compound  symmetry  case  theory  remark  result
CH₂CH₂OH adsorbed on CH₂CHCH₂-precovered Mo(110) with 2.7 CH₂CHCH₂ per nm²  -  1.12 nm² surface supercell  optB88-vdW//rev-vdW-DF2  the same calculation in rev-vdW-DF2 missed its lab check on clean surfaces  formation energy (gas-phase references: CH₄, H₂O, H₂) 1.27 eV; change in adsorption energy relative to the clean surface (positive = weaker binding) 0.39 eV
gas-phase dissociative electron attachment e⁻ + Zr(OEt)4 → Zr(OEt)3 + OEt⁻  -  -  PBE0-D3(BJ)//ωB97X-D3(BJ)  not checked against measurements  thermodynamic energy threshold E_thr at 0 K 3.18 eV
InGaZnO₄ (amorphous, low density, 4.75 g/cm³)  -  Ga atom (neighbours O at 1.84, 1.84, 1.84 and 1.88 Å; nearest metal In at 2.94 Å; 4.23 Å from the defect) at an O vacancy holding one H (charge 0; as H on metal; the missing O was bonded to 2 In and 1 Ga; nearest metals Ga at 1.8 Å, In at 2.2 Å, In at 2.4 Å, Ga at 3.3 Å and Zn at 3.3 Å)  LAK on r2SCAN geometries  not checked against measurements; a learned potential made the glass; it may ionize in a larger cell; the isotropic part lacks core polarization; this form is never the stable one in HSE06  ⁶⁹Ga Fermi-contact hyperfine constant 220 MHz; principal hyperfine parameter Aii(⁶⁹Ga), smallest by absolute value 214 MHz; principal ⁶⁹Ga hyperfine coupling constant of intermediate magnitude 215 MHz; ⁶⁹Ga hyperfine principal value (largest in magnitude) 232 MHz
Mg-doped InGaZnO₄ (R3m, 11.1% of Zn sites substituted, 1.4×10²¹ cm⁻³)  -  layered Ga/Zn ordering, periodically repeated neutral impurities, r2SCAN lattice of the pure host crystal, spin-orbit coupling not included  DFT-r2SCAN  not checked against measurements  doping-induced valence band edge shift (aligned at the host cores) -0.064 eV; fraction of spectral weight preserved at the valence band edge 92 %; fraction of the valence band edge state on magnesium 0.2 %; change in CBM energy due to doping, with the host atom cores as reference 0.038 eV; unfolded weight at the conduction band edge Ec 100 %; Mg character of the CBM 0.4 %
hydroxylated m-HfO₂(1̄11) slab with 2.3 singly coordinated and 2.3 bridge-bonded OH groups per nm² of surface  -  surface O atom (bonded to 2 Hf, and to Si of the adsorbate; 0.5 Å below the adsorbate-free surface's top heavy atom) beside reacted Si2Cl6 (split into Cl5Si2 (on Hf and O) and Cl (on Hf)), adsorption density 0.76 nm⁻²  r2SCAN+rVV10  other products may be lower  minimum O–Hf bond length 2.18 Å; O-Hf bond length (max) 2.21 Å; bond length between surface O and adsorbate Si 1.62 Å
gas-phase reaction SnH3(NHtBu) → SnH3(NH2) + Me2C=CH2  -  -  PBE0-D3(BJ)  -  imaginary frequency of the transition state (absolute value) 1092 cm^-1; RTS(C-H) for bond breaking 1.711 Å; RTS(N-C) for bond breaking 1.596 Å; N···H separation in the TS structure for the nascent bond 1.136 Å
amorphous In-Ga-Zn oxide (In:Ga:Zn = 5:1:3)  -  O atom (bonded to 2 In and 2 Zn; 3.77 Å from the defect) at interstitial H (charge -1; as H on metal; nearest metals Zn at 1.7 Å, In at 2.0 Å, In at 3.0 Å, Zn at 3.1 Å and In at 3.5 Å)  LAK on r2SCAN geometries  such values missed their lab check; a learned potential made the glass; usually not the lowest form at this charge  ¹⁷O quadrupole coupling constant (C_Q) 1.76 MHz
(101) surface of α-cristobalite SiO₂ with a single-silanol density of 4.9 nm⁻²  -  N atom (in C8H21HfN2O; bonded to 2 C and Hf; one of 2 alike) of the adsorbed product of the step O-Hf(NEt2)3* + H2O → O-Hf(NEt2)2(OH)* + HNEt2 (earlier: Hf(NEt2)4 binds at O-H and loses NEt2 as HNEt2), adsorption density 0.61 nm⁻²  r2SCAN on r2SCAN+rVV10 geometries  the product may have lower forms  ground-state q_Bader(N) -1.29 e; N Bader charge (core-hole state, incl. hole charge) -1.20 e; screening electrons gained by the adsorbate with the core hole (Bader count, which overstates charge transfer) 0.11; range of initial-state N 1s core-level shifts among like atoms (max − min) 0.24 eV
H at the coincidence interface of Cu(111) with Ru(0001)  -  one solute atom per 0.72 nm², matched at 13:12 surface cells, rotated by 16.1°, Ru strained by -2.7% and -2.7%  DFT-PBEsol  the same calculation in r2SCAN missed its lab check; an idealized interface, with no sites tried inside the Ru; the conductor would break within itself first  solute-induced change in the work of separation per solute atom in the Rice-Wang model, solute on the Cu side after fracture (negative = embrittling) -0.32 eV
Ir  Fm-3m  free-standing 0.44 nm diameter [111] nanowire, 7 atoms per repeat  RPBE on rescaled r2SCAN geometries  -  electronic DOS per atom at the Fermi energy (smearing applied, Fermi energy in the bandgap) 0.466 states/(eV atom)
Si(100)-(2×1), with one H on each dimer atom  -  etch step (*Si)2SiF2 + F(g) → (*Si)SiF3 + *Si• (F• breaking the Si-Si back bond; once the site has reacted with 1 HF), 1.18 nm² cell  r2SCAN+rVV10  the path was followed in a higher electronic state  equilibrium length of the newly formed Si-F bond in the optimized product structure 1.59 Å
hydroxylated alpha-phase Al₂O₃ (0001) with 15.3 × 10¹⁴ bridging OH groups per cm²  -  F atom (bonded to Sn; one of 2 alike) of intact adsorbed SnF4, adsorption density 0.73 nm⁻²  HSE06 ΔSCF on r2SCAN+rVV10 geometries  its lab check passed, but had no case like this; at best metastable, as a reacted form is lower; a bond of the surface opens  F 1s XPS peak position on a binding-energy scale zeroed at the adsorbate-free surface's vacuum level and calibrated with one measured line 688.10 eV
N_O in amorphous In-Ga-Zn-O (In:Ga:Zn = 1:2:1)  -  where the host O had bonds of 1.99, 2.16, 2.18 and 2.23 Å to Zn, In, Ga and In, respectively  DD-PBE0  a learned potential made the glass; not checked against measurements, and a related check on crystals missed; one site in one model  reaction energy for filling the oxygen vacancy with ½N₂ (charge state 0 → -1, Fermi level at the CBM, negative if favorable) -0.09 eV; reaction energy for filling the oxygen vacancy with ½N₂ (charge state +2 → -1, Fermi level at the CBM, negative if favorable) -1.74 eV
HfZrO4  Pc  Si on Hf's site next to interstitial H, polar orthorhombic phase, Hf and Zr in alternate (001) planes, charge -1, C1 symmetry, local vibrational mode: the 2nd highest of 6, a bend or wag of H across its bond to Si  DFT-r2SCAN  -  wave number within the harmonic approximation 973 cm^-1
amorphous In-Ga-Zn oxide (In:Ga:Zn = 3:1:1)  -  hydroxyl's O at an O vacancy holding two H (charge +2)  LAK ΔSCF on r2SCAN geometries  a learned potential made the glass  1σ of the O 1s CLS (N = 4 sites) 0.65 eV
amorphous ternary oxide containing indium and zinc in a mole ratio of 1 to 2  -  Zn atom (bonded to 3 O at 1.94 to 1.95 Å), pristine, quenched model 2  HSE06 on r2SCAN geometries  such values missed their lab check; a learned potential made the glass  ⁶⁷Zn NQCC (C_Q) 48.4 MHz
YPdGe  Imm2, no. 44  r2SCAN-relaxed structure, a < c < b  LAK + Boltzmann transport with a constant mean free path  not checked against measurements  three-axis average of the transverse orbital MR at a field-mean free path product of 100 T nm 3.9 %; three-axis average of the transverse orbital MR at a field-mean free path product of 1000 T nm 96 %; ordinary (orbital) longitudinal magnetoresistance averaged over three axes at a field–mean-free-path product of 100 T nm 1.3 %; ordinary (orbital) longitudinal magnetoresistance averaged over three axes at a field–mean-free-path product of 1000 T nm 19 %
thermal ALD of ruthenium on (0001)-oriented ruthenium by successive exposures to [Ru(η⁴-2,3-dimethylbutadiene)(CO)₃], O₂ and H₂  -  doses: 10 Pa for 2 s then 100 Pa for 10 s then 100 Pa for 10 s, with 5 s purges, dmbd: 2,3-dimethylbutadiene  a mean-field microkinetic model on RPBE//rev-vdW-DF2 (worse than guessing on published processes)  this model missed its lab check; the model has no sink for the precursor's carbon, so any that stays limits growth; no growth of Ru, with solid RuO2 favoured; that may be false, as this functional puts deposition too far uphill  net areal density of Ru atoms added per cycle at 100 °C 0.00 atoms/nm²
V_O defect in the interface region of a-Al₂O₃ on a-In₃GaZn₂O₈  -  a-In₃GaZn₂O₈ side, 3.9 Å from interface 1, local coordination 1 Ga + 2 In + 1 Zn, Fermi level at the valence band maximum of a-In₃GaZn₂O₈, O₂ molecule reference  DFT-HSE06  one site in one model; not converged with the cell's size; not checked against measurements  formation energy, charge state 0 3.16 eV
a-Al₂O₃ on a-InGa₃Zn₂O₈  -  added W atom (bonded to 5 O at 1.78 to 1.94 Å; 2.3 Å into the amorphous InGa3Zn2O8 from the interface) at W on Ga's site with added H (charge +4; 2.8 Å into the amorphous InGa3Zn2O8 from the interface) in a stack  DFT-HSE06  one small model of the interface; includes a wider rearrangement of the stack; a lower structure may be missing  IAO partial charge on W in the ground state 2.01 e
hexagonal La₂O₃  P3̄m1, no. 164  nearest-neighbor Hᵢ–Si_La pair, lowest-energy structure taken separately for each charge  DD-r2SCAN  not checked against measurements  lowest principal value of the defect elastic dipole, q = -2, Fermi energy at the valence-band maximum (expansion positive) 2.2 eV; P2 (principal elastic dipole components ordered P1 ≤ P2 ≤ P3, positive = expansive), q = -2, EF = E_VBM 5.4 eV; highest elastic dipole principal value for the defect with charge -2, Fermi level at the top of the valence band (expansion positive) 11.0 eV
In₂O₃(111) (bixbyite, Ia-3, fluorinated surface, 3.4 F/nm²)  -  reaction In* + 3 F* + Hacac(g) → In vacancy + InF2(acac)(g) + HF(g) at a top In atom (originally bonded to 3 O and 3 F), surface unit cell of 1.78 nm²  rev-vdW-DF2//r2SCAN+rVV10  r2SCAN+rVV10 missed its lab check on which materials etch  overall reaction energy, normalised to the number of atoms removed 4.75 eV
HfBe₅  P6/mmm, no. 191  r2SCAN lattice parameters and atomic positions  DFT-r2SCAN  -  Fermi velocity averaged over the Fermi surface 5.49 ×10⁵ m/s
bare W(110)  -  reaction Hf(NMe2)4 → C8H23HfN4* + H* (by C-H scission; Hf(NMe2)4 = tetrakis(dimethylamido)hafnium) at a full inhibitor layer of benzotriazole (bound by benzotriazole → C6H5N3*; 2.0 per nm²), less one molecule per cell,, 1.48 nm² cell  r2SCAN+rVV10  -  QTAIM charge of the reacting W atom at the transition state 0.19 e; QTAIM charge of the reacting C atom at the transition state 0.11 e; QTAIM charge of the reacting H atom at the transition state -0.17 e